alpha-gallium(III) nitride, interstitial cobalt by r2SCAN with HSE06 band edges (remark: a lower state may be missing) => zero phonon line (electron capture at charge +2) 2.15 eV, relaxation energy (electron capture at charge +2) 0.54 eV, mean phonon energy (electron capture at charge +2) 71 meV, lower bound on the Huang Rhys factor (electron capture at charge +2) 7.6, classical barrier to nonradiative capture (electron capture at charge +2) 1.20 eV, emission width at 300 K (electron capture at charge +2) 0.49 eV
interstitial O in amorphous InGaZnO4 (cooled at 3 K/ps), at a site where it rests at charge 0 as a peroxide ion, with O bonded to Ga at 2.04 Å, Zn at 2.13 Å, In at 2.27 Å, and O bonded to In at 2.16 Å, In at 2.20 Å by HSE06 (remark: a learned potential made the glass; not checked against measurements, and a related check on crystals missed; the RPA puts such levels lower in energy; one site in one model; includes a lasting rearrangement of the glass) => transition level below conduction band (0/-2) 0.74 eV
amorphous Ga-Zn oxide (Ga:Zn = 5:1), Zn atom (neighbours O at 2.02, 2.14, 2.19 and 2.29 Å; H at 1.64 Å; nearest metal Ga at 2.91 Å; 1.64 Å from the defect) at an O vacancy holding one H (charge -1; as H on metal; the missing O was bonded to 2 Ga and 1 Zn; nearest metals Ga at 1.2 Å, Ga at 1.8 Å, Zn at 2.5 Å, Ga at 3.3 Å and Ga at 3.3 Å) by HSE06 ΔSCF on r2SCAN geometries (remark: not checked against measurements; a learned potential made the glass; metals trap two of the electrons, and in HSE06 such forms are almost never as stable as charge +1; without the cell's charged background, about 0.2 eV higher per unit of positive charge) => core-level Zn 2p binding-energy shift (relative to its element's mean in the defect-free film) 0.18 eV
a-SiO2 functionalized with OH at 4.1 groups/nm², O atom (bonded to Mo) of intact adsorbed MoOCl4, areal coverage of 0.69 per square nanometer by PBEsol ΔSCF on r2SCAN+rVV10 geometries (remark: its lab check passed, but had no case like this; one small patch, and a learned potential made the glass; the surface is metastable, as it has a lower form) => core-level O 1s binding energy (from the vacuum level of the adsorbate-free surface, calibrated to one measured line) 537.92 eV, core-level O 1s binding-energy shift (relative to the substrate's own line) -0.24 eV
amorphous TiO2 with 4.1 OH per 100 Å² of surface, MoCl5 adsorbed on a full inhibitor layer of ethanol (bound by EtOH + OH* → C2H5O* + H2O; 4.1 per nm²), less one molecule per cell,, A = 1.46 nm² per cell by rev-vdW-DF2//r2SCAN+rVV10 (remark: not checked against measurements; one patch of a glass that a learned potential made) => molecular adsorption energy (negative if bound) -1.30 eV
Nb/Nb(2 ML)/W(110) (single adatom, pseudomorphic film) by r2SCAN+rVV10 (remark: functionals disagree on its spin; the added element's arrangement is assumed) => distance to the nearest Nb atom (at the easiest hop's saddle) 2.52 Å, height above the clean surface's outermost atom (at the easiest hop's saddle) 1.96 Å, Bader charge (at the easiest hop's saddle) -0.01 e, magnitude of its Hirshfeld spin moment (at the easiest hop's saddle) 1.65 μB
the reaction CH3CH2I* → CH2CH2I* + H* on Ir(111) by harmonic transition-state theory on optB88-vdW//rev-vdW-DF2 (remark: the same calculation in rev-vdW-DF2 missed its lab check on barriers; further bonds break past the saddle) => log10 of the forward rate constant in s⁻¹ (200 °C) 11.2, log10 of the forward rate constant in s⁻¹ (300 °C) 11.5, log10 of the forward rate constant in s⁻¹ (400 °C) 11.7, log10 of the backward rate constant in s⁻¹ (300 °C, per site at unit coverages) 10.4, log10 of the reaction probability per collision from the gas (300 °C) 0.0
polar orthorhombic (Pca21) Hf0.5Zr0.5O2 with Y on 6.25% of the cation sites and compensating vacancies on 1.56% of the O sites, (001) film at -1% biaxial strain, one quasi-random Hf15Zr15Y2O63 cell, single domain, axis 1 the long one and 3 along the polarization as counted from fluorite by LDA (remark: not checked against measurements) => piezoelectric constant d33,f of a clamped film (along its normal) -3.26 pm/V
pristine Pt(111), one impact of a neutral 14.3 eV Xe atom, 45° off-normal incidence, aimed along a line 1.61 Å from one top-layer Pt atom and 0.84 Å from another, substrate temperature 0 K, at the instant of maximum force on the projectile by r2SCAN+rVV10 on r2SCAN geometries (remark: not checked against measurements; one trajectory, not a mean) => potential energy (relative to the slab at rest and the projectile far away) 3.56 eV
gaseous CH3, name: methyl radical by PBE0-D3(BJ)//ωB97X-D3(BJ) (remark: not checked against measurements) => vertical ionization energy 9.96 eV, anion vertical detachment energy 0.26 eV
Au (Fm-3m), free-standing 3.1 nm thick (100) film, 15 atomic layers, 300 K, current along [011] by PBEsol + non-self-consistent spin-orbit coupling on rescaled r2SCAN geometries (remark: not checked against measurements) => ballistic conductance per width 34.8 G₀/nm, ballistic conductance per cross-sectional area 0.881 ×10¹⁵ S/m², ratio to the bulk's ballistic conductance per area 0.961, ratio to the bulk's conductivity (at the same constant relaxation time) 0.910
monoclinic CuAl (C2/m), (001) surface plane, outer planes as cut: AlCu/Al/Cu/Cu at depths of 0.0/0.1/1.3/1.4 Å, axes: 12.1 × 4.1 × 6.9 Å by optB88-vdW//rev-vdW-DF2 (remark: not checked against measurements) => surface energy (at mid-range chemical potentials) 1.22 J/m2
an isolated pair of neutral Ag and Sb atoms, lowest electronic state found, positive if the Sb end is positive by scalar-relativistic r2SCAN => dipole moment (1.4 Å apart) 0.03 D, dipole moment (1.5 Å apart) -0.47 D, dipole moment (1.6 Å apart) -0.88 D, dipole moment (1.8 Å apart) -1.48 D, dipole moment (2 Å apart) -1.84 D, dipole moment (2.2 Å apart) -2.03 D
interstitially incorporated Al in amorphous MgSiO3, charge q = +1, E_F − E_VBM = E_g/2, mean of the per-cell minimum-energy sites by HSE06 on r2SCAN geometries (remark: not checked against measurements; a learned potential made the glass) => solution energy (against a free Al atom) -4.53 eV
hexagonal BeO (beryllia) (P63mc), [0001](10-10) slip, glide plane in the 1.55 Å interlayer gap by PBEsol on r2SCAN geometries (remark: not checked against measurements; a relaxation didn't converge; the crystal came apart on this path, so it's no barrier to slip) => unstable stacking fault energy (relaxed only along the normal) 3793 mJ/m²
gas-phase reaction SiMe2(OMe)2 + HF → SiMe2F(OMe) + MeOH by transition-state theory on ωB97M-V//PBE0-D3(BJ) (remark: not checked against measurements; the barrier from the reactants' complex may be much higher) => log10 of the rate per molecule in s⁻¹ under 100 Pa of the co-reactant (200 °C) -3.6, log10 of the rate per molecule in s⁻¹ under 100 Pa of the co-reactant (300 °C) -2.6, log10 of the rate per molecule in s⁻¹ under 100 Pa of the co-reactant (400 °C) -1.9
pristine Ru(0001), H2O adsorbed on a full inhibitor layer of butylamine (bound by BuNH2 → C4H10N* + ½ H2; 2.5 per nm²), A = 1.57 nm² per cell by transition-state theory on optB88-vdW//r2SCAN+rVV10 (remark: r2SCAN+rVV10 missed its lab check on layers' densities and losses) => Arrhenius activation energy of molecular desorption (250 °C) 0.57 eV, log10 of the rate constant of molecular desorption in s⁻¹ (150 °C) 8.3, log10 of the rate constant of molecular desorption in s⁻¹ (250 °C) 9.6, log10 of the rate constant of molecular desorption in s⁻¹ (350 °C) 10.4, log10 of the rate constant of molecular desorption in s⁻¹ (450 °C) 11.0
amorphous InGaZnO_x (In/Ga/Zn molar ratio 4/2/3), Zn atom (bonded to 5 O; to 4 O without the defect; 2.46 Å from the defect) at interstitial H (charge -1; as a hydroxyl; nearest metals Ga at 2.3 Å, Zn at 2.5 Å, Zn at 2.5 Å, Zn at 2.5 Å and Ga at 2.6 Å) by r2SCAN (remark: not checked against measurements; a learned potential made the glass; it may ionize in a larger cell; metals trap two of the electrons, and in HSE06 such forms are almost never as stable as charge +1; without the cell's charged background, about 0.2 eV higher per unit of positive charge; with the core hole its sign may differ) => initial-state Zn 1s binding-energy shift (relative to its element's mean in the defect-free film) 0.00 eV, initial-state Zn 1s binding-energy shift (relative to the same atom without the defect) -0.32 eV
amorphous In-Ga-Zn oxide (In:Ga:Zn = 1:3:2), random atom, defect-free by LAK ΔSCF on r2SCAN geometries (remark: not checked against measurements; a learned potential made the glass) => core-level Ga 2p binding-energy shift (relative to its element's mean in the defect-free film, mean over 12 sites) -0.01 eV, core-level Ga 2p binding-energy shift (relative to its element's mean in the defect-free film, lowest of 12 sites) -0.56 eV, core-level Ga 2p binding-energy shift (relative to its element's mean in the defect-free film, highest of 12 sites) 0.33 eV, scatter (1σ) of the core-level Ga 2p binding-energy shift (over 12 sites) 0.23 eV, core-level In 3d binding-energy shift (relative to its element's mean in the defect-free film, mean over 12 sites) -0.18 eV, core-level In 3d binding-energy shift (relative to its element's mean in the defect-free film, lowest of 12 sites) -0.52 eV
diamond cubic Si (Fd-3m), interstitial Hf, charge +1, spin 3/2, about Td symmetry, nucleus: Si with 4 Si at 2.32 to 2.46 Å and 1 Hf at 2.52 Å, 2.52 Å from the atom with the most spin, mean of 4 alike by PBEsol on HSE06 geometries => net spin on the atom (in its Voronoi cell) 0.074 electrons
wurtzite BN, 180° domain wall, (10-10) wall plane, IDB* in the zigzag configuration by r2SCAN+rVV10 (remark: not checked against measurements; the path didn't fully converge) => barrier for the whole wall to move one step 1618.4 mJ/m², field that removes the barrier for the whole wall to move at 0 K 64 MV/cm
the reaction CH2NH2* → CHNH2* + H* on Si-terminated tetragonal WSi2(112) by harmonic transition-state theory on optB88-vdW//rev-vdW-DF2 (remark: the same calculation in rev-vdW-DF2 missed its lab check on barriers; the barrier may be too low, as DFT didn't follow the whole path) => log10 of the forward rate constant in s⁻¹ (200 °C) 1.9, log10 of the forward rate constant in s⁻¹ (300 °C) 3.9, log10 of the forward rate constant in s⁻¹ (400 °C) 5.4
gaseous PH2(NH2), name: aminophosphine by binary-encounter-Bethe (BEB) theory on Hartree-Fock orbitals with an ωB97M-V threshold (remark: not checked against measurements) => peak total electron-impact ionization cross section 6.83 Å², electron energy at the peak of the ionization cross section 68 eV
2D SnTe (monolayer, SnS prototype), coherent single-domain switching under +1% biaxial strain, lattice vectors fixed by LDA (remark: not checked against measurements) => switching barrier 0.07 meV per 4-atom cell